Relaxed structures from a DFT study of W on C's site at the Lomer edge dislocation in C (Fd-3m)

They can include metastable forms and reference structures, such as a clean host or a free molecule. Learned potentials proposed many of the starting structures, and made any amorphous part.

The defect in the dipole's cell (C559W, net moment 2 μB), relaxed in r2SCAN:
560
Lattice="12.608 -12.6352 -1.2587 12.6073 12.6352 1.2585 0 0 10.0687" pbc="T T T"
C 12.619 -11.271 -0.001
C 13.985 -10.379 -0.001
C 11.487 -10.334 -0.001
C 12.907 -7.666 -0.001
C 15.444 -7.69 -0.001
C 7.966 -7.554 -0.001
C 10.431 -7.633 -0.001
C 11.684 -6.758 -0.001
C 14.188 -6.772 -0.001
C 16.751 -6.786 -0.001
C 6.722 -6.72 -0.001
C 9.224 -6.734 -0.001
C 5.479 -4.222 -0.001
C 7.964 -4.222 -0.001
C 10.4 -4.125 -0.001
C 12.865 -4.07 -0.001
C 15.409 -4.041 -0.001
C 18.016 -3.983 -0.002
C 20.643 -3.983 -0.002
C 6.722 -3.425 -0.001
C 4.308 -3.296 -0.001
C 9.135 -3.296 -0.001
C 11.559 -3.186 -0.001
C 14.062 -3.151 -0.001
C 16.644 -3.102 -0.003
C 22.014 -3.102 -0.003
C 19.329 -3.016 -0.003
C 5.922 -0.842 -0.001
C 7.521 -0.842 -0.001
C 0.984 -0.471 -0.001
C 3.495 -0.542 -0.001
C 9.948 -0.542 -0.001
C 12.459 -0.471 -0.001
C 14.987 -0.431 -0.004
C 17.598 -0.367 -0.031
C 21.061 -0.367 -0.031
C 23.671 -0.431 -0.004
C 12.472 -12.16 1.258
C 14.065 -9.484 1.258
C 11.562 -9.442 1.259
C 12.867 -8.562 1.259
C 15.412 -8.601 1.258
C 10.398 -8.503 1.26
C 6.722 -5.884 1.264
C 9.227 -5.881 1.262
C 11.686 -5.873 1.258
C 14.188 -5.865 1.258
C 16.751 -5.859 1.258
C 19.329 -5.855 1.258
C 5.466 -5.055 1.26
C 7.977 -5.055 1.26
C 10.438 -4.994 1.257
C 12.907 -4.967 1.258
C 15.443 -4.952 1.258
C 18.033 -4.914 1.258
C 6.722 -2.617 1.258
C 4.375 -2.431 1.258
C 9.068 -2.431 1.258
C 11.468 -2.293 1.258
C 13.976 -2.256 1.258
C 16.579 -2.201 1.258
C 22.08 -2.201 1.258
C 19.329 -2.098 1.258
C 5.636 -1.668 1.258
C 7.807 -1.668 1.258
C 3.313 -1.428 1.258
C 10.13 -1.428 1.258
C 12.602 -1.357 1.258
C 15.134 -1.313 1.258
C 23.524 -1.313 1.258
C 17.771 -1.219 1.258
C 20.887 -1.219 1.258
C 5.168 1.192 1.258
C 8.275 1.192 1.258
C 2.537 1.313 1.258
C 10.906 1.313 1.258
C 13.432 1.364 1.258
C 15.881 1.433 1.258
C 18.101 1.421 1.258
C 20.556 1.42 1.258
C 22.777 1.433 1.258
C 6.721 2.075 1.258
C 3.975 2.186 1.258
C 9.467 2.186 1.258
C 12.066 2.256 1.258
C 14.563 2.302 1.258
C 16.975 2.403 1.258
C 21.683 2.402 1.258
W 19.328 2.779 1.258
C 5.426 4.902 1.258
C 8.016 4.902 1.258
C 10.606 4.945 1.258
C 13.144 4.969 1.258
C 15.619 5.003 1.258
C 18.084 5.082 1.258
C 6.721 5.842 1.258
C 9.299 5.849 1.258
C 11.863 5.863 1.258
C 14.367 5.878 1.258
C 16.827 5.902 1.258
C 15.65 8.511 1.258
C 10.641 8.595 1.257
C 13.185 8.565 1.258
C 14.492 9.45 1.258
C 11.988 9.484 1.257
C 12.608 -11.272 2.517
C 13.98 -10.378 2.517
C 11.471 -10.335 2.518
C 12.91 -7.665 2.517
C 15.445 -7.689 2.517
C 10.439 -7.624 2.522
C 11.689 -6.755 2.518
C 14.19 -6.772 2.517
C 16.752 -6.786 2.517
C 6.722 -6.699 2.536
C 9.244 -6.705 2.539
C 5.479 -4.218 2.518
C 7.965 -4.218 2.518
C 10.401 -4.122 2.517
C 12.866 -4.069 2.516
C 15.41 -4.041 2.517
C 18.016 -3.983 2.517
C 20.643 -3.983 2.517
C 6.722 -3.423 2.517
C 4.307 -3.294 2.517
C 9.136 -3.294 2.517
C 11.559 -3.184 2.516
C 14.062 -3.15 2.517
C 16.645 -3.102 2.518
C 22.014 -3.102 2.518
C 19.329 -3.016 2.518
C 5.922 -0.841 2.516
C 7.521 -0.841 2.516
C 0.984 -0.471 2.517
C 3.495 -0.541 2.516
C 9.948 -0.541 2.516
C 12.459 -0.471 2.517
C 14.988 -0.431 2.52
C 17.598 -0.367 2.546
C 21.061 -0.367 2.546
C 23.671 -0.43 2.52
C 4.999 0.316 2.516
C 8.444 0.316 2.516
C 2.393 0.429 2.516
C 11.05 0.429 2.516
C 13.579 0.476 2.517
C 16.08 0.541 2.524
C 22.578 0.54 2.524
C 18.519 0.779 2.548
C 20.138 0.779 2.548
C 6.721 2.998 2.517
C 4.041 3.09 2.517
C 9.402 3.09 2.517
C 11.985 3.151 2.517
C 14.488 3.194 2.518
C 16.922 3.3 2.532
C 21.736 3.3 2.532
C 5.409 3.97 2.517
C 8.034 3.97 2.517
C 10.639 4.034 2.517
C 13.184 4.074 2.518
C 15.653 4.133 2.519
C 9.299 6.777 2.516
C 11.862 6.77 2.516
C 14.365 6.762 2.516
C 16.824 6.754 2.52
C 15.613 7.642 2.516
C 8.017 7.721 2.516
C 10.607 7.684 2.516
C 13.143 7.669 2.516
C 14.583 10.342 2.516
C 12.074 10.379 2.516
C 13.448 11.278 2.516
C 8.009 -7.508 2.558
C 18.061 4.293 2.589
C 20.597 4.293 2.589
C 19.329 3.643 2.852
C 12.466 -12.16 3.776
C 14.064 -9.484 3.775
C 11.56 -9.441 3.776
C 12.867 -8.562 3.776
C 15.411 -8.602 3.775
C 10.401 -8.498 3.777
C 6.722 -5.872 3.784
C 9.238 -5.866 3.786
C 11.689 -5.869 3.776
C 14.189 -5.864 3.775
C 16.751 -5.859 3.775
C 19.329 -5.855 3.776
C 5.463 -5.046 3.781
C 7.98 -5.046 3.781
C 10.444 -4.984 3.781
C 12.909 -4.965 3.775
C 15.444 -4.952 3.776
C 18.033 -4.914 3.776
C 6.722 -2.614 3.775
C 4.374 -2.428 3.775
C 9.069 -2.428 3.775
C 11.469 -2.291 3.775
C 13.976 -2.257 3.776
C 16.575 -2.206 3.784
C 22.084 -2.206 3.784
C 19.329 -2.1 3.781
C 5.635 -1.666 3.775
C 7.808 -1.666 3.775
C 3.313 -1.426 3.775
C 10.13 -1.426 3.775
C 12.603 -1.357 3.775
C 15.133 -1.315 3.778
C 23.525 -1.315 3.778
C 17.762 -1.225 3.79
C 20.896 -1.224 3.79
C 5.166 1.192 3.775
C 8.276 1.192 3.775
C 2.533 1.313 3.775
C 10.91 1.313 3.775
C 13.443 1.363 3.776
C 15.915 1.432 3.778
C 22.743 1.432 3.778
C 18.242 1.668 3.787
C 20.416 1.667 3.787
C 6.721 2.075 3.775
C 3.974 2.187 3.775
C 9.468 2.187 3.775
C 12.071 2.257 3.775
C 14.58 2.301 3.777
C 16.982 2.434 3.782
C 21.676 2.434 3.782
C 5.426 4.902 3.775
C 8.016 4.902 3.775
C 10.605 4.946 3.775
C 13.141 4.971 3.776
C 15.611 5.011 3.78
C 18.041 5.127 3.817
C 6.721 5.842 3.775
C 9.299 5.849 3.775
C 11.861 5.863 3.775
C 14.361 5.88 3.776
C 16.806 5.93 3.798
C 15.649 8.513 3.776
C 10.641 8.595 3.776
C 13.185 8.566 3.775
C 11.988 9.485 3.775
C 14.491 9.451 3.775
C 19.329 2.633 3.863
C 12.606 -11.273 5.034
C 13.979 -10.379 5.034
C 11.47 -10.335 5.034
C 12.909 -7.665 5.034
C 15.445 -7.69 5.034
C 10.438 -7.625 5.034
C 7.983 -7.549 5.034
C 11.689 -6.754 5.034
C 14.189 -6.772 5.034
C 16.751 -6.787 5.034
C 6.722 -6.717 5.034
C 9.232 -6.722 5.034
C 5.477 -4.211 5.034
C 7.966 -4.211 5.034
C 10.407 -4.114 5.034
C 12.867 -4.068 5.034
C 15.409 -4.042 5.036
C 18.015 -3.984 5.036
C 20.643 -3.984 5.036
C 6.722 -3.418 5.034
C 4.305 -3.289 5.034
C 9.138 -3.289 5.034
C 11.562 -3.18 5.034
C 14.063 -3.151 5.035
C 16.642 -3.103 5.037
C 22.016 -3.103 5.037
C 19.329 -3.015 5.036
C 5.922 -0.84 5.034
C 7.521 -0.84 5.034
C 0.98 -0.47 5.034
C 3.493 -0.54 5.034
C 9.95 -0.54 5.034
C 12.463 -0.47 5.034
C 14.995 -0.428 5.035
C 23.663 -0.428 5.035
C 17.603 -0.326 5.037
C 21.056 -0.326 5.037
C 4.998 0.317 5.034
C 8.445 0.317 5.034
C 2.391 0.43 5.034
C 11.052 0.43 5.034
C 13.585 0.476 5.034
C 16.096 0.543 5.035
C 22.562 0.543 5.035
C 18.525 0.837 5.039
C 20.132 0.837 5.039
C 6.721 2.998 5.034
C 4.04 3.09 5.034
C 9.402 3.09 5.034
C 11.986 3.151 5.034
C 14.49 3.194 5.034
C 16.914 3.309 5.039
C 21.744 3.309 5.038
C 5.409 3.97 5.034
C 8.034 3.969 5.034
C 10.639 4.034 5.034
C 13.184 4.074 5.034
C 15.649 4.137 5.036
C 9.299 6.777 5.034
C 11.861 6.771 5.034
C 14.361 6.766 5.035
C 16.813 6.77 5.044
C 8.017 7.721 5.035
C 10.607 7.684 5.034
C 13.141 7.67 5.034
C 15.606 7.652 5.039
C 14.582 10.344 5.033
C 12.075 10.379 5.035
C 13.447 11.279 5.034
C 19.329 3.439 5.085
C 18.08 4.247 5.05
C 20.578 4.247 5.05
C 12.466 -12.16 6.292
C 14.064 -9.484 6.292
C 11.56 -9.441 6.291
C 12.867 -8.562 6.292
C 15.411 -8.602 6.292
C 10.401 -8.498 6.29
C 6.722 -5.872 6.283
C 9.238 -5.866 6.282
C 11.689 -5.869 6.291
C 14.189 -5.866 6.292
C 16.751 -5.86 6.292
C 19.329 -5.856 6.292
C 5.463 -5.046 6.287
C 7.98 -5.046 6.287
C 10.444 -4.984 6.287
C 12.909 -4.966 6.292
C 15.442 -4.954 6.292
C 18.033 -4.916 6.292
C 6.722 -2.614 6.293
C 4.374 -2.427 6.293
C 9.069 -2.427 6.293
C 11.469 -2.291 6.293
C 13.977 -2.256 6.293
C 16.578 -2.195 6.292
C 22.081 -2.195 6.292
C 19.329 -2.089 6.292
C 5.635 -1.666 6.293
C 7.808 -1.666 6.293
C 3.312 -1.426 6.293
C 10.131 -1.426 6.293
C 12.605 -1.356 6.293
C 15.136 -1.313 6.292
C 23.522 -1.313 6.292
C 17.769 -1.2 6.292
C 20.89 -1.2 6.292
C 5.166 1.192 6.292
C 8.277 1.192 6.293
C 2.532 1.313 6.292
C 10.911 1.313 6.292
C 13.445 1.363 6.292
C 15.918 1.433 6.292
C 22.74 1.433 6.292
C 18.241 1.67 6.292
C 20.416 1.67 6.292
C 6.721 2.075 6.292
C 3.974 2.187 6.292
C 9.469 2.187 6.292
C 12.072 2.257 6.292
C 14.581 2.3 6.292
C 16.981 2.438 6.292
C 21.677 2.437 6.292
C 19.329 2.625 6.292
C 5.426 4.902 6.292
C 8.016 4.902 6.292
C 10.606 4.945 6.292
C 13.142 4.97 6.292
C 15.612 5.011 6.292
C 18.068 5.087 6.292
C 6.721 5.842 6.292
C 9.299 5.849 6.292
C 11.861 5.863 6.292
C 14.362 5.881 6.292
C 16.818 5.913 6.292
C 15.644 8.521 6.292
C 10.642 8.593 6.295
C 13.184 8.567 6.293
C 11.988 9.485 6.293
C 14.488 9.456 6.292
C 11.471 -10.335 7.549
C 10.439 -7.624 7.546
C 8.009 -7.508 7.509
C 11.689 -6.755 7.55
C 6.722 -6.699 7.531
C 9.244 -6.705 7.528
C 5.479 -4.218 7.549
C 7.965 -4.218 7.549
C 15.408 -4.042 7.548
C 18.015 -3.984 7.549
C 20.644 -3.984 7.549
C 16.642 -3.104 7.547
C 22.017 -3.104 7.547
C 19.329 -3.015 7.548
C 14.995 -0.428 7.55
C 23.663 -0.428 7.55
C 17.603 -0.326 7.547
C 21.056 -0.326 7.547
C 16.096 0.543 7.549
C 22.562 0.543 7.549
C 18.525 0.837 7.545
C 20.132 0.837 7.545
C 14.49 3.194 7.55
C 16.914 3.309 7.546
C 21.744 3.309 7.546
C 19.329 3.439 7.5
C 15.649 4.137 7.549
C 18.08 4.247 7.534
C 20.578 4.247 7.534
C 14.362 6.766 7.55
C 16.813 6.77 7.54
C 15.606 7.651 7.545
C 12.608 -11.272 7.55
C 13.98 -10.378 7.55
C 12.909 -7.665 7.55
C 15.445 -7.69 7.551
C 14.189 -6.773 7.551
C 16.751 -6.787 7.551
C 10.401 -4.123 7.55
C 12.865 -4.07 7.551
C 6.722 -3.423 7.55
C 4.307 -3.294 7.551
C 9.136 -3.294 7.551
C 11.559 -3.185 7.551
C 14.062 -3.152 7.55
C 5.922 -0.841 7.551
C 7.521 -0.841 7.551
C 0.98 -0.471 7.551
C 3.493 -0.541 7.551
C 9.95 -0.541 7.551
C 12.463 -0.471 7.551
C 4.998 0.316 7.551
C 8.445 0.316 7.551
C 2.391 0.429 7.551
C 11.052 0.429 7.551
C 13.585 0.476 7.551
C 6.721 2.998 7.551
C 4.04 3.09 7.551
C 9.402 3.09 7.551
C 11.986 3.151 7.551
C 5.408 3.969 7.551
C 8.034 3.969 7.551
C 10.639 4.034 7.551
C 13.184 4.073 7.55
C 9.3 6.776 7.551
C 11.862 6.77 7.551
C 8.018 7.72 7.551
C 10.608 7.681 7.551
C 13.141 7.669 7.551
C 14.581 10.344 7.551
C 12.074 10.38 7.551
C 13.446 11.279 7.552
C 19.329 2.633 8.722
C 12.472 -12.16 8.808
C 14.065 -9.484 8.809
C 11.562 -9.442 8.808
C 12.867 -8.562 8.808
C 15.411 -8.602 8.809
C 10.398 -8.503 8.807
C 6.722 -5.884 8.804
C 9.227 -5.881 8.806
C 11.685 -5.873 8.809
C 14.188 -5.865 8.809
C 16.751 -5.859 8.809
C 19.329 -5.855 8.809
C 5.466 -5.055 8.808
C 7.977 -5.055 8.808
C 10.438 -4.994 8.81
C 12.907 -4.967 8.81
C 15.443 -4.952 8.809
C 18.033 -4.914 8.808
C 6.722 -2.617 8.809
C 4.375 -2.431 8.81
C 9.068 -2.431 8.809
C 11.467 -2.294 8.809
C 13.975 -2.257 8.808
C 16.575 -2.206 8.801
C 22.084 -2.206 8.801
C 19.329 -2.1 8.803
C 5.636 -1.668 8.81
C 7.807 -1.668 8.81
C 3.313 -1.428 8.81
C 10.13 -1.428 8.809
C 12.603 -1.358 8.809
C 15.133 -1.315 8.806
C 23.525 -1.315 8.806
C 17.762 -1.224 8.794
C 20.896 -1.225 8.794
C 5.166 1.192 8.81
C 8.277 1.192 8.81
C 2.533 1.313 8.809
C 10.91 1.313 8.809
C 13.443 1.363 8.809
C 15.915 1.432 8.806
C 22.743 1.432 8.806
C 18.242 1.668 8.797
C 20.416 1.667 8.797
C 6.721 2.075 8.809
C 3.974 2.187 8.809
C 9.468 2.186 8.809
C 12.071 2.257 8.809
C 14.58 2.301 8.808
C 16.982 2.434 8.803
C 21.676 2.434 8.803
C 5.426 4.902 8.809
C 8.016 4.902 8.809
C 10.605 4.945 8.809
C 13.141 4.97 8.809
C 15.612 5.011 8.804
C 18.041 5.127 8.767
C 6.721 5.842 8.809
C 9.299 5.849 8.809
C 11.861 5.863 8.809
C 14.361 5.88 8.808
C 16.806 5.93 8.787
C 15.649 8.513 8.809
C 10.642 8.593 8.807
C 13.185 8.565 8.809
C 11.989 9.484 8.809
C 14.491 9.451 8.81
C 19.329 3.643 9.732
C 18.519 0.779 10.037
C 20.138 0.779 10.037
C 18.061 4.293 9.995
C 20.597 4.293 9.995
C 4.999 0.316 10.068
C 8.444 0.316 10.068
C 2.393 0.429 10.068
C 11.049 0.429 10.068
C 13.579 0.475 10.067
C 16.08 0.541 10.06
C 22.578 0.54 10.06
C 6.721 2.998 10.068
C 4.041 3.09 10.068
C 9.402 3.09 10.068
C 11.985 3.151 10.068
C 14.488 3.194 10.067
C 16.922 3.3 10.052
C 21.736 3.3 10.052
C 5.409 3.969 10.068
C 8.034 3.969 10.068
C 10.639 4.034 10.068
C 13.184 4.074 10.067
C 15.653 4.133 10.066
C 9.3 6.776 10.068
C 11.862 6.77 10.068
C 14.365 6.762 10.068
C 16.824 6.754 10.064
C 15.613 7.642 10.068
C 8.018 7.721 10.067
C 10.608 7.683 10.067
C 13.143 7.668 10.068
C 14.583 10.342 10.068
C 12.075 10.378 10.067
C 13.448 11.277 10.068
